First-principles data

[PET-MAD-S 1.6 (machine-learned potential)] RhSn2 (I4/mcm), Rh-site Ir (Ir_Rh), substituted fraction x = 1/8: ΔE_sub = 0.5 eV
[PET-OMat-S (machine-learned potential)] ZnGePAs (I212121), Si substituting for Ge, 1 in 8: ΔE_sub = -0.3 eV
[DFT (PBEsol)] Ti2Ge, (10-10) film, about 12 Å thick: a-axis lattice constant = 4.459 Å, cell length b = 5.297 Å, mean nearest-neighbour distance = 2.582 Å, distance between the outermost atomic planes = 10.41 Å
[DFT (PBEsol)] ScMnFe4 (F-43m), Ru substituting for Fe, 1 in 16: density of electronic states g(E) within roughly 0.4 eV on either side of the Fermi level = 1.029 states/eV per atom, spin polarization around the Fermi energy = 24.88 %, net magnetic moment of the simulation cell (spin only) = 37.63 Bohr magnetons, maximum local spin moment = 3.283 Bohr magnetons
[GW (G₀W₀@HSE06)] Mg3BN3 (P4/mmm), Ca substituting for Mg (5-fold site), 1 in 24: calculated widest DOS gap near the Fermi level E_F = 1.519 eV, calculated energy of the lowest unoccupied state relative to the highest occupied state = 1.519 eV
[SevenNet-l3i5 (machine-learned potential)] inverse Heusler Fe2CoGe, Co-site Ga (Ga_Co), substituted fraction x = 1/8: ΔE_sub = 0.9 eV
[DFT (r2SCAN)] Y2Ni4Ga3Si (P-4m2), neutral vacant Ga site (Va_Ga) (5-fold site), 30-atom supercell: density of electronic states g(E) within roughly 0.4 eV on either side of the Fermi level = 0.622 states/eV per atom
[DFT (r2SCAN)] MoIr8, (100) slab, slab thickness ca. 8 Å, Miller indices {110} in the underlying cubic lattice, Pt substitution at the outermost Ir positions: density of electronic states g(E) within roughly 0.2 eV on either side of the Fermi level = 1.075 states/eV per atom
[BLYP] YPt2Ge(001) surface (Pnma), 8.3 Å slab: electron work function = 3.2 eV
[r2SCAN+SOC] La13Zn2 (P-1), Zn-site Au (Au_Zn), substituted fraction x = 1/4 (remark: doubtful: it includes the strain energy of another functional's geometry): ΔE_sub = -1.1 eV
[r2SCAN+rVV10] Tl4SiS4 (Cc), Tl-site Cd (Cd_Tl) (site 1 of 4), substituted fraction x = 1/16: net magnetic moment of the simulation cell (spin only) = 1 Bohr magnetons, maximum local spin moment = 0.155 Bohr magnetons
[MS-B86bl] NbPt6Sn (P4/mmm), neutral antisite Pt on the Nb sublattice (Pt_Nb), 32-atom supercell: density of electronic states g(E) within roughly 0.4 eV on either side of the Fermi level = 0.550 states/eV per atom
[hybrid DFT (HSE06)] MgCN2 (I-42d): a-axis lattice constant = 9.038 Å, unit cell dimension c = 5.505 Å
[Stillinger-Weber (force field)] Cd3S2Te (P3m1): atomic volume = 28 A^3/atom
[DFT (r2SCAN)] AuAsO4 (I-4): atomic volume = 14 A^3/atom
[AM05] CaRh2Ge2 (I4/mmm): density of electronic states g(E) within roughly 0.4 eV on either side of the Fermi level = 0.366 states/eV per atom
[DFT (r2SCAN)] Ti4PdS8 (F-43m), neutral vacant Pd site (Va_Pd), 52-atom supercell: calculated energy of the lowest unoccupied state relative to the highest occupied state = 0.000 eV
[DFT (PBEsol)] fluorite-type PtIn2, Pt-site As (As_Pt), substituted fraction x = 1/8: ΔE_sub = 1.0 eV
[DFT (PBEsol)] Ta2WMn (P4/mmm), (110) surface, 11.0 Å film: density of electronic states g(E) within roughly 0.2 eV on either side of the Fermi level = 0.866 states/eV per atom
[DFT (PBEsol)] SiO2 (Cmc21): heat of formation = -2.9 eV atom⁻¹ [lab value: SiO2 (alpha quartz, P3121): formation enthalpy -910.94 kJ/mol]
[DFT (r2SCAN)] Ga4As3Sb (Pmm2), As-site Ge (Ge_As) (site 1 of 2), substituted fraction x = 1/12: a-axis lattice constant = 4.082 Å, cell length b = 8.192 Å, unit cell dimension c = 5.783 Å, avg. dopant–NN distance (4 neighbors) = 2.435 Å, volume change per atom = -0.039 %
[DFT (PBEsol)] Ti4NbGa3 (I4/mmm), Al substituting for Ga (14-fold site), 1 in 12: density of electronic states g(E) within roughly 0.4 eV on either side of the Fermi level = 0.593 states/eV per atom
[BEEF-vdW] Sc3Ir2NiSn3 (P31m), neutral antisite Sn on the Ir sublattice (Sn_Ir), relative to the pure elements, supercell of 27 atoms (remark: doubtful: it includes the strain energy of another functional's geometry): defect formation energy = 2.2 eV
[EAM (force field)] W2Mo3 (I4/mmm): atomic volume = 16 A^3/atom
[DFT (r2SCAN)] BaPtGe (P213), K substituting for Ba, 25% K: density of electronic states g(E) within roughly 0.4 eV on either side of the Fermi level = 0.399 states/eV per atom
[DFT (r2SCAN)] BaHBrCl (Pm): Hill-averaged shear modulus G_H = 9.10 GPa, modulus of elasticity (Hill average) = 24.75 GPa, BaHBr2–BaHCl2 mixing energy (P2/m endmembers as reference) = 11.71 meV per atom, Hill-averaged Poisson ratio = 0.360, v_L (polycrystal) = 3.273 km/s, polycrystalline transverse sound velocity = 1.530 km/s
[vdW-DF] NaCl-type SrS(110) surface, 10.6 Å slab: VBM depth below vacuum = 3.6 eV
[WC] NiHgF6 (R-3), Hg-site Cd (Cd_Hg), substituted fraction x = 1/4: calculated widest DOS gap near the Fermi level E_F = 1.297 eV, calculated energy of the lowest unoccupied state relative to the highest occupied state = 1.297 eV
[DFT (r2SCAN)] CaZrNi2Sb2(11-20) surface (R3m), 6.5 Å slab: electron affinity (EA) = 3.7 eV
[PBEsol+DMFT] Ca2LaRuO6 (R-3), Ru-site Fe (Fe_Ru), substituted fraction x = 1/4: largest screened d-shell local moment in the paramagnetic phase = 3.047 Bohr magnetons, largest instantaneous d-electron local moment = 3.282 Bohr magnetons
[MACE-MPA-0 (machine-learned potential)] Co2Ge3 (C2/c): Hill-averaged shear modulus G_H = 50.97 GPa, modulus of elasticity (Hill average) = 132.4 GPa, Hill-averaged Poisson ratio = 0.299, v_L (polycrystal) = 4.861 km/s, polycrystalline transverse sound velocity = 2.603 km/s, Debye temperature Θ_D from the average sound velocity = 352.3 K
[optB88-vdW] Y5Si3 (P63/mcm), Na substituting for Si, 8.33% Na: density of electronic states g(E) within roughly 0.4 eV on either side of the Fermi level = 0.771 states/eV per atom